Crystal, Space group, Case, Method, Remark, Result, observed
InAu2Sb, "R-3m, #166", -, DFT (LDA), doubtful: it relaxed to a cell whose proportions differ from the given one's by over 8%, lowest optical phonon at the zone centre (negative if imaginary) 74.27 cm⁻¹, -
SrMg2H6, "P-31m, #162", "(11-20)-plane biaxial strain: -2.25%, cell clamped out of plane", DFT (LDA), -, lowest optical phonon at the zone centre (negative if imaginary) -115.8 cm⁻¹, -
Ba2SrZr3O9, P3m1, -, DFT-PBEsol, -, lowest optical phonon at the zone centre (negative if imaginary) -110.3 cm⁻¹; mean electronic relative permittivity 4.833; long-wavelength refractive index (mean over directions) 2.198; birefringence (extraordinary less ordinary index) -0.002, -
Sr2ScNbO6, "C2/m, #12", -, DFT-PBEsol, -, lowest optical phonon at the zone centre (negative if imaginary) 62.49 cm⁻¹; mean electronic relative permittivity 4.977; long-wavelength refractive index (mean over directions) 2.231, -
germanium disulfide (GeS2), "I-42d, #122", -1.5% equibiaxial strain in (001), DFT (LDA), doubtful: it relaxed to a cell whose proportions differ from the given one's by over 8%, lowest optical phonon at the zone centre (negative if imaginary) 96.56 cm⁻¹, -
Sc2InAl2N5, C2/m, -, PET-OMat-S (machine-learned potential), -, lowest optical phonon at the zone centre (negative if imaginary) 139.7 cm⁻¹, -
Li3Au3H4F2, "Cm, #8", -, DFT-PBEsol, -, lowest optical phonon at the zone centre (negative if imaginary) 54.25 cm⁻¹, -
gamma-titanium aluminide, -, -, DFT-HSE06, -, lowest optical phonon at the zone centre (negative if imaginary) 277.2 cm⁻¹, -
CsCuC2, "P4/mmm, #123", -, DFT-HSE06, -, lowest optical phonon at the zone centre (negative if imaginary) 32.05 cm⁻¹, -
CaC2-type barium peroxide, -, under uniaxial strain of +0.75% in the [001] direction, r²SCAN+D3(BJ)-ATM, -, lowest optical phonon at the zone centre (negative if imaginary) 171.4 cm⁻¹; mean electronic relative permittivity 3.354; long-wavelength refractive index (mean over directions) 1.831; birefringence (extraordinary less ordinary index) 0.062, "unstrained BaO2 (I4/mmm): refractive index 1.775 (at 589 nm, middle principal value)"
Pt8AgAu, P2/m, -, SevenNet-l3i5 (machine-learned potential), -, lowest optical phonon at the zone centre (negative if imaginary) 39.61 cm⁻¹, -
Ba4Zr3O10, "I4/mmm, #139", -, HISS, -, lowest optical phonon at the zone centre (negative if imaginary) 58.60 cm⁻¹, -